1. NbMoAl10 (R-3): r2SCAN DOS near EF (about ±0.4 eV) 0.207 states/eV per atom
2. CoPtCu (P3m1), Ag substitutional on Cu, dopant: Ag, 25%: PBEsol DOS near EF (about ±0.4 eV) 0.958 states/eV per atom, spin polarisation of the electronic states near the Fermi level -63.70 %, total spin moment ms of the cell 7.597 μ_B, highest spin moment of any atom 1.752 μ_B
3. silicon carbide (Pmma), P substitutional on Si (next to 4 C), substituted fraction x = 1/16: WC DOS near EF (about ±0.4 eV) 0.199 states/eV per atom
4. Nb2CN (Pmm2), neutral N-site vacancy, simulation box of 32 atoms: r2SCAN DOS near EF (about ±0.4 eV) 0.488 states/eV per atom
5. CaSnPb2 (P4/mmm): r2SCAN DOS near EF (about ±0.4 eV) 0.415 states/eV per atom
6. WC-type tantalum carbide: r2SCAN DOS near EF (about ±0.4 eV) 0.717 states/eV per atom
7. Ag4CuAl5 (P-6m2), Cd substitutional on Ag (site 1 of 2), dopant: Cd, 25%: LDA DOS near EF (about ±0.4 eV) 0.298 states/eV per atom
8. Fe2Co3Ni3 (P-4m2), Al substitutional on Co (next to 4 Co, 4 Fe and 4 Ni), dopant: Al, 8.33%: PBE DOS near EF (about ±0.4 eV) 0.823 states/eV per atom, spin polarisation of the electronic states near the Fermi level -48.59 %, total spin moment ms of the cell 45.1 μ_B, highest spin moment of any atom 2.757 μ_B
9. WSiGe (Pmmn), Al substitutional on Ge, substituted fraction x = 1/8: PBE DOS near EF (about ±0.4 eV) 0.225 states/eV per atom
10. Ru2CoAl3 (Cmmm), neutral Ru-site vacancy, simulation box of 24 atoms: LDA (remark: doubtful) DOS near EF (about ±0.4 eV) 0.617 states/eV per atom
11. Cu2TlTe2 (I4/mmm): PBEsol DOS near EF (about ±0.4 eV) 0.347 states/eV per atom
12. Mo6InAs (Pm-3): r2SCAN DOS near EF (about ±0.4 eV) 0.505 states/eV per atom
13. LaPt5 (P6/mmm), Ba substituting for La, 25% Ba: vdW-DF-cx DOS near EF (about ±0.4 eV) 0.671 states/eV per atom
14. Nb2CP MAX phase, Ta substitutional on Nb, substituted fraction x = 1/16: PBEsol DOS near EF (about ±0.4 eV) 0.336 states/eV per atom
15. C15 Pt2Y, neutral N at an interstitial site, simulation box of 24 atoms: LDA DOS near EF (about ±0.4 eV) 0.566 states/eV per atom
16. Ti2Al3Si (Pm): PBE DOS near EF (about ±0.4 eV) 0.602 states/eV per atom
17. NbW3SSe7 (P3m1), neutral Se-site vacancy (site 6 of 7), simulation box of 36 atoms: GFN1-xTB (tight binding) DOS near EF (about ±0.4 eV) 0.307 states/eV per atom
18. CdSn5O6 (Pm): LDA (VWN) DOS near EF (about ±0.4 eV) 0.101 states/eV per atom
19. zirconium nitride (P63/mmc), C substitutional on N, doped at 1 in 18, biaxially strained by +0.8% in the (0001) plane: optB88-vdW DOS near EF (about ±0.4 eV) 0.266 states/eV per atom
20. CoNiGeSi (Pmm2): LAK DOS near EF (about ±0.4 eV) 0.497 states/eV per atom
21. tellurium (P4/mmm): r2SCAN+D3(BJ) DOS near EF (about ±0.4 eV) 0.546 states/eV per atom
22. orthorhombic dimolybdenum carbide: BLYP DOS near EF (about ±0.4 eV) 0.590 states/eV per atom
23. CuBrI (P-4m2), Te substitutional on Br, substituted fraction x = 1/8: PBE DOS near EF (about ±0.4 eV) 0.911 states/eV per atom
24. fcc nickel, substitutional Mn atom, substituted fraction x = 1/27: r2SCAN DOS near EF (about ±0.4 eV) 1.106 states/eV per atom, spin polarisation of the electronic states near the Fermi level -71.16 %, total spin moment ms of the cell 21.64 μ_B, highest spin moment of any atom 3.433 μ_B